ωB97X-D3(BJ) predicts that the gas-phase abstraction pathway from Zn(C2H5)2 + H to Zn(CH3CH)(C2H5) + H2 has a Zn Hirshfeld charge (first product) of 0.45 e, a newly formed H–H bond length in the second product of 0.76 Å and a Mayer bond index for the second product's new H-H bond of 1.00.